Computed values

cubic BaCu3Rh4O12 (space group Im-3) by r²SCAN+U → unscreened free-electron (Drude) plasma energy 1.92 eV, lowest plasmon energy 21.65 eV, solar absorptance at zero transmittance 67 %, VLT (10 nm film) 40 %, average interband ε₂ between 800 and 2500 nm 6.6
tetragonal YPd7Bi2 (space group I4/mmm) by r2SCAN meta-GGA → real relative permittivity (n² − k²) at 633 nm 1.8, Im(ε) at 633 nm 25
rhombohedral K2As (space group R-3m) by HSE06 hybrid DFT → computed smallest direct gap 0.67 eV, computed fundamental gap including spin–orbit effects 0.46 eV
orthorhombic Cu3Al (space group Immm) by r2SCAN meta-GGA → reflection dip wavelength λ_dip 540 nm, reflectivity at the bottom of the spectral dip 36 %
tetragonal PbAm2O2 (space group I4/mmm) by r2SCAN meta-GGA → Fermi-level density of states g(EF) in the presence of SOC 1.27 per eV per atom
monoclinic La4CoCu (space group P21/m) by r2SCAN meta-GGA → electric field gradient Vzz at Co 7.70 ×10²¹ V/m², Co quadrupolar asymmetry parameter ηQ 0.76, abs(CQ) for Co 78.2 MHz, highest zero-field quadrupole resonance frequency of the Co nuclei 15.7 MHz, electric field gradient Vzz at Cu 4.55 ×10²¹ V/m², Cu quadrupolar asymmetry parameter ηQ 0.34
Sr2PdZnGa2 (space group Ibam) by r2SCAN meta-GGA → electric field gradient Vzz at Ga 1.35 ×10²¹ V/m², Ga quadrupolar asymmetry parameter ηQ 0.61, abs(CQ) for Ga 5.57 MHz, highest zero-field quadrupole resonance frequency of the Ga nuclei 2.95 MHz
Rb2Y2SnO6 (space group C2/m) by HSE06 hybrid DFT → computed bandgap 4.73 eV